DFT results

amorphous InGaZnO4, O atom (neighbours Ga at 1.84 Å (which has 4 O), Ga at 1.93 Å (4 O), Zn at 2.11 Å (5 O), In at 2.39 Å (4 O); 2.43 Å from the defect) at an O vacancy holding one H (charge +1; as H on metal; the missing O was bonded to 3 In and 1 Ga; nearest metals In at 1.9 Å, In at 2.1 Å, Ga at 2.4 Å, In at 2.4 Å and Ga at 3.3 Å) by r²SCAN (remark: not checked against measurements; a learned potential made the glass; includes a lasting rearrangement of the glass; without the cell's charged background, about 0.2 eV higher per unit of positive charge; with the core hole its sign may differ) -> initial-state O 1s binding-energy shift (relative to its element's mean in the defect-free film) 0.56 eV, initial-state O 1s binding-energy shift (relative to the same atom without the defect) 0.89 eV